Task: estimate the transition-state theory on optB88-vdW//r2SCAN+rVV10 result for the reaction O-H* + HfCl4 → O-HfCl3* + HCl at a full inhibitor layer of ethanol (bound by EtOH + OH* → C2H5O* + H2O; 4.5 per nm²), less one molecule per cell, on hydroxylated monoclinic ZrO2(-111), with 4.5 bridging OH per nm² (1.33 nm² cell, gas at 10 Pa) (remark: not checked against measurements; from a constrained structure, not a true saddle; the true top may be higher; with estimated vibrations).
Answer: k_B T² d ln k/dT for the reaction from the adsorbed state at 250 °C 0.66 eV, log10 of the forward rate constant from the adsorbed state (s⁻¹) at 250 °C 6.8 and log10 of the reaction probability at 250 °C 0.0

Q: What does transition-state theory on HSE06-D3(BJ)//r2SCAN+rVV10 give for the reaction MoCp2H2 → MoH(C5H5)2* + H* (MoCp2H2 = bis(cyclopentadienyl)dihydridomolybdenum) on a-MoO3 surface (4.1 OH nm⁻²) representing the native oxide of molybdenum (1.46 nm² cell, gas at 10 Pa) (remark: r2SCAN+rVV10 missed its lab check on sticking probabilities; one patch of a glass that a learned potential made; the path was followed in a higher electronic state; with estimated vibrations)?
A: The k_B T² d ln k/dT for the reaction from the adsorbed state at 250 °C is 1.56 eV, the log10 of the forward rate constant from the adsorbed state (s⁻¹) at 250 °C is -1.2, the lg(k_rev/s⁻¹), T = 250 °C is 11.1 and the log10 of the forward rate per site in s⁻¹ at 250 °C, ignoring the reverse reaction is -1.2.

Q: What does transition-state theory on HSE06-D3(BJ)//r2SCAN+rVV10 give for the reaction O-H* + Ru(EtCp)2 → O-Ru(EtCp)* + EtCpH (Ru(EtCp)2 = bis(ethylcyclopentadienyl)ruthenium) at a full inhibitor layer of 1,3-diisopropylimidazol-2-ylidene (bound by IiPr + H* → C9H17N2*; 0.7 per nm²) on amorphous SiO2 with 4.1 OH/nm² (1.45 nm² cell, gas at 10 Pa) (remark: not checked against measurements; one patch of a glass that a learned potential made; the slab has a lower form; with estimated vibrations)?
A: The k_B T² d ln k/dT for the reaction from the adsorbed state at 250 °C is 1.94 eV, the log10 of the forward rate constant from the adsorbed state (s⁻¹) at 250 °C is -5.3, the lg(k_rev/s⁻¹), T = 250 °C is 7.0, the −k_B d ln k_des/d(1/T) of the gaseous product at 250 °C is 1.60 eV, the base-10 logarithm of the product desorption rate constant in s⁻¹ at 250 °C is 0.1 and the log10 of the forward rate per site in s⁻¹ at 250 °C, ignoring the reverse reaction is -11.3.

Q: What does transition-state theory on HSE06-D3(BJ)//r2SCAN+rVV10 give for the reaction O-H* + Hf(NMe2)4 → O-Hf(NMe2)3* + HNMe2 (Hf(NMe2)4 = tetrakis(dimethylamido)hafnium) at a full inhibitor layer of butylamine (bound by BuNH2 + OH* → C4H10N* + H2O; 4.2 per nm²) on amorphous HfO2 with 6.7 OH/nm² (1.19 nm² cell, gas at 10 Pa) (remark: not checked against measurements; a surface atom is drawn up, over an unknown barrier; an unconfirmed saddle; one patch of a glass that a learned potential made; with estimated vibrations)?
A: The k_B T² d ln k/dT for the reaction from the adsorbed state at 250 °C is 2.63 eV, the log10 of the forward rate constant from the adsorbed state (s⁻¹) at 250 °C is -15.4, the lg(k_rev/s⁻¹), T = 250 °C is 10.3 and the log10 of the reaction probability at 250 °C is -28.1.

Task: estimate the transition-state theory on r2SCAN+rVV10 result for the reaction [C5H7O2]* + Mo(C6H6)2 → [C5H7O2]Mo(C6H6)* + C6H6 at a full inhibitor layer of acetylacetone (enol) (bound by Hacac → C5H7O2* + ½ H2; 2.7 per nm²) on bare tungsten(110) (1.48 nm² cell, gas at 10 Pa) (remark: not checked against measurements; from a constrained structure, not a true saddle; with estimated vibrations).
Answer: k_B T² d ln k/dT for the reaction from the adsorbed state at 250 °C 1.99 eV, log10 A (s⁻¹), reaction from the adsorbed state, 250 °C 11.0 and log10 of the forward rate constant from the adsorbed state (s⁻¹) at 250 °C -8.1

Q: What does transition-state theory on optB88-vdW//r2SCAN+rVV10 give for the reaction SiMe3(NMe2) → C5H14NSi* + H* (by C-H scission, on the surface's metal atoms; SiMe3(NMe2) = (dimethylamino)trimethylsilane) on Ru(0001), with a quarter layer of O in hcp hollows (2×2) (1.01 nm² cell, gas at 10 Pa) (remark: r2SCAN+rVV10 missed its lab check on sticking probabilities)?
A: The k_B T² d ln k/dT for the reaction from the adsorbed state at 250 °C is 0.31 eV, the log10 of the forward rate constant from the adsorbed state (s⁻¹) at 250 °C is 10.9, the lg(k_rev/s⁻¹), T = 250 °C is 12.4 and the log10 of the reaction probability at 250 °C is 0.0.

Task: estimate the transition-state theory on HSE06-D3(BJ)//r2SCAN+rVV10 result for the reaction O-H* + MoO2Br2 → O-MoO2Br* + HBr at a full inhibitor layer of bis(dimethylamino)dimethylsilane (bound by SiMe2(NMe2)2 + H* → SiC4H12N* + C2H7N; 1.8 per nm²), less one molecule per cell, on amorphous Al2O3 with 7.2 OH/nm² (1.11 nm² cell, gas at 10 Pa) (remark: not checked against measurements; one patch of a glass that a learned potential made; the slab has a lower form; with estimated vibrations).
Answer: k_B T² d ln k/dT for the reaction from the adsorbed state at 400 °C 0.73 eV, log10 of the forward rate constant from the adsorbed state (s⁻¹) at 400 °C 7.8, lg(k_rev/s⁻¹), T = 400 °C 8.8, −k_B d ln k_des/d(1/T) of the gaseous product at 400 °C 0.35 eV, base-10 logarithm of the product desorption rate constant in s⁻¹ at 400 °C 12.1 and log10 of the reaction probability at 400 °C 0.0

Task: estimate the transition-state theory on HSE06-D3(BJ)//r2SCAN+rVV10 result for the reaction O-H* + MoCl5 → O-MoCl4* + HCl at a full inhibitor layer of bis(dimethylamino)dimethylsilane (bound by SiMe2(NMe2)2 + H* → SiC4H12N* + C2H7N; 2.0 per nm²) on amorphous TiO2 with 4.1 OH/nm² (1.46 nm² cell, gas at 10 Pa) (remark: not checked against measurements; its electronic state is in doubt; one patch of a glass that a learned potential made; the adsorbed precursor is ionized, so this holds only at about one per cell; with estimated vibrations).
Answer: k_B T² d ln k/dT for the reaction from the adsorbed state at 400 °C 0.48 eV and log10 of the forward rate constant from the adsorbed state (s⁻¹) at 400 °C 9.0